Calculated properties

Crystal & Symmetry & Case & Functional & Remark & Result & experiment \\
\hline
BN & P$\bar{6}$m2 & neutral N monovacancy (site 1 of 2), N-rich case, periodic cell with 36 atoms & rev-vdW-DF2 & - & ΔE$_f$ 7.99 eV & - \\
cubic Rb2ScInF6 & Fm-3m, cubic & - & SevenNet-0 (machine-learned potential) & - & enthalpy of formation -3.04 eV per atom & - \\
palladium zirconium tungsten sulfide PdZrWS$_6$ & Cm & 2D form, thickness of 2 layers & PBE+D3(BJ) & - & cleavage energy 0.58 J m⁻² & - \\
In$_4$SbP$_3$ & P$\bar{4}$3m & N on the P site, sublattice concentration 1/12 & PET-OMat-S (machine-learned potential) & - & energy of substitution 1.41 eV & - \\
Ta$_2$WMo$_2$ intermetallic & Cm & (010) facet, d$_{slab}$ = 9.1 Å & PBE & - & average nearest-neighbour interatomic distance 2.697 Å; film thickness (nucleus to nucleus) 6.810 Å; minimum distance between any two atoms 2.662 Å & - \\
copper osmium oxide CuOsO$_3$ & R$\bar{3}$c & Ag on the Cu site, sublattice concentration 1/8 & LDA & - & DOS within ~0.4 eV of E$_F$ 0.689 states/eV per atom & - \\
molybdenum phosphide MoP$_2$ & C2/m & (100) facet, d$_{slab}$ = 14.9 Å & PBE & - & E$_{surf}$ 1.45 J m⁻² & - \\
β-Si$_3$N$_4$ (0001) surface & - & d$_{slab}$ = 4.4 Å & LDA & - & E$_{surf}$ 3.41 J m⁻² & Si3N4 (phase not stated): mean surface energy 1.8 J/m² (clean powder surface) \\
zinc-blende GaAs & - & neutral Ga monovacancy, As-rich case, periodic cell with 32 atoms & PBE & - & ΔE$_f$ 2.60 eV & - \\
SiGe & Iba2 & (100) surface, 13.5 Å film, hydrogen-capped & PBEsol & - & centre-to-centre vertical distance between the film's highest and lowest atoms other than hydrogen 11.35 Å; shortest distance between non-H atoms 2.368 Å & - \\
Ge$_2$SnSiO$_8$ & Pm & - & PBE & doubtful: it includes the strain energy of another functional's geometry & excess enthalpy over a mechanical mixture of Pmn21 GeSiO$_4$ and Pmn21 GeSnO$_4$ 39.68 meV/atom & - \\
magnesium nickel oxide Mg$_3$NiO$_4$ & Pm$\bar{3}$m & - & rigid-ion Morse (force field) & not the ground state & excess enthalpy over a mechanical mixture of Fm$\bar{3}$m MgO and Fm$\bar{3}$m NiO 1.286 meV/atom & - \\